Computed values

Q: What does PBEsol on HSE06 geometries give for Ir_i in beta-Si3N4 (charge +2, spin 1/2, about Ci symmetry, nucleus: Si with 4 N at 1.70 to 1.78 Å, 2.84 Å from the atom with the most spin, mean of 2 alike) (remark: the isotropic part lacks core polarization)?
A: The isotropic HFCC of ²⁹Si is 2.95 MHz and the anisotropic ²⁹Si hyperfine constant b (A∥ = a + 2b) is -0.57 MHz.

Q: What does PBEsol on HSE06 geometries give for the Bi_Si-Se_Si associate in Si (charge 0, spin 1/2, about C3v symmetry, nucleus: Si with 3 Si at 2.33 to 2.34 Å and 1 Se at 2.44 Å, with the most spin, mean of 3 alike) (remark: probably depends on the cell's size; the isotropic part lacks core polarization)?
A: The isotropic HFCC of ²⁹Si is -12.0 MHz and the anisotropic ²⁹Si hyperfine constant b (A∥ = a + 2b) is -8.95 MHz.

Task: estimate the DFT-HSE06 result for the B_Si-O_N associate in sinoite (Si2N2O) (charge -1, spin 1/2, about C1 symmetry, nucleus: Si with 1 O at 1.64 Å, 3 N at 1.71 to 1.78 Å and 1 B at 2.27 Å, 2.27 Å from the atom with the most spin) (remark: this charge is never the stable one; the isotropic part lacks core polarization).
Answer: isotropic HFCC of ²⁹Si -4.59 MHz and anisotropic ²⁹Si hyperfine constant b (A∥ = a + 2b) -11.8 MHz

Task: estimate the DD-PBE0 on HSE06 geometries result for a vanadium dopant on a Si site in 4H-SiC (space group P63mc) (4H polytype, charge -1, spin 1, on the quasi-cubic site of Si, about C3v symmetry, nucleus: Si with 4 C at 1.85 to 1.91 Å, 3.14 Å from the atom with the most spin, mean of 3 alike) (remark: the isotropic part lacks core polarization).
Answer: isotropic HFCC of ²⁹Si -15.7 MHz and anisotropic ²⁹Si hyperfine constant b (A∥ = a + 2b) -0.85 MHz

Q: What does PBEsol on HSE06 geometries give for B on Si's site next to a vacancy of O in HfSiO4 (space group I41/amd) (charge 0, spin 1/2, about Cs symmetry, nucleus: Si with 4 O at 1.62 to 1.63 Å, 3.6 Å from the atom with the most spin) (remark: the isotropic part lacks core polarization)?
A: The isotropic HFCC of ²⁹Si is -14.8 MHz and the anisotropic ²⁹Si hyperfine constant b (A∥ = a + 2b) is -0.75 MHz.

Task: estimate the PBEsol on HSE06 geometries result for Tc on Si's site in alpha-quartz SiO2 (space group P3221) (charge +1, spin 1, about C2 symmetry, nucleus: Si with 4 O at 1.59 to 1.67 Å, 3.21 Å from the atom with the most spin, mean of 2 alike) (remark: the isotropic part lacks core polarization).
Answer: isotropic HFCC of ²⁹Si -10.3 MHz and anisotropic ²⁹Si hyperfine constant b (A∥ = a + 2b) -1.12 MHz

Task: estimate the r²SCAN on HSE06 geometries result for the Ga_Si-V_Si associate in zinc-blende Si0.5Ge0.5 (space group F-43m) (an ordered alloy, charge 0, spin 1/2, about C1 symmetry, nucleus: Si with 4 Ge at 2.39 to 2.42 Å, 6.0 Å from the atom with the most spin) (remark: the isotropic part lacks core polarization).
Answer: isotropic HFCC of ²⁹Si -16.3 MHz and anisotropic ²⁹Si hyperfine constant b (A∥ = a + 2b) -3.52 MHz

Task: estimate the r²SCAN on HSE06 geometries result for the N_O-Si_Al associate in α-Al2O3 (charge +1, spin 1/2, about C1 symmetry, nucleus: Si with 5 O at 1.77 to 1.91 Å and 1 N at 1.80 Å, part of the defect, 1.8 Å from the atom with the most spin) (remark: the isotropic part lacks core polarization).
Answer: isotropic HFCC of ²⁹Si 34.9 MHz and anisotropic ²⁹Si hyperfine constant b (A∥ = a + 2b) -0.15 MHz

Q: What does PBEsol on HSE06 geometries give for the La_Hf-Si_Hf associate in hafnium oxide HfO2 (space group Pca21) (charge 0, spin 1/2, about C1 symmetry, nucleus: Si with 4 O at 1.66 to 1.70 Å, part of the defect, 3.01 Å from the atom with the most spin) (remark: a lower, rearranged state exists; the electron may be partly the host's own; the isotropic part lacks core polarization)?
A: The isotropic HFCC of ²⁹Si is 11.4 MHz and the anisotropic ²⁹Si hyperfine constant b (A∥ = a + 2b) is -0.45 MHz.

Task: estimate the r²SCAN on HSE06 geometries result for the Mg_Al-Si_Al associate in aluminum nitride AlN (charge +1, spin 1/2, about C1 symmetry, nucleus: Si with 4 N at 1.74 to 1.79 Å, part of the defect, 3.78 Å from the atom with the most spin) (remark: the isotropic part lacks core polarization).
Answer: isotropic HFCC of ²⁹Si 1.20 MHz and anisotropic ²⁹Si hyperfine constant b (A∥ = a + 2b) -0.20 MHz

Q: What does PBEsol on HSE06 geometries give for Mg on B's site next to Si on B's site in h-BN (space group P63/mmc) (at the measured lattice, charge +1, spin 1/2, about C1 symmetry, nucleus: Si with 4 N at 1.63 to 1.99 Å, part of the defect, 4.05 Å from the atom with the most spin) (remark: the isotropic part lacks core polarization)?
A: The isotropic HFCC of ²⁹Si is -12.4 MHz and the anisotropic ²⁹Si hyperfine constant b (A∥ = a + 2b) is -3.14 MHz.

Q: What does DFT-HSE06 give for the La_Zr-H_i associate in zircon (ZrSiO4) (charge +1, spin 1/2, about C1 symmetry, nucleus: Si with 4 O at 1.60 to 1.68 Å, 1.68 Å from the atom with the most spin) (remark: this charge is never the stable one; the isotropic part lacks core polarization)?
A: The isotropic HFCC of ²⁹Si is 18.7 MHz and the anisotropic ²⁹Si hyperfine constant b (A∥ = a + 2b) is -0.79 MHz.